{"formula": "ordered NbAs0.5P0.5", "sg": "C2", "case": "Nb-site Ta (Ta_{Nb}) (site 5 of 5), substituted fraction x = 1/16", "xc": "r2SCAN meta-GGA", "ΔE_sub [eV]": 0.2}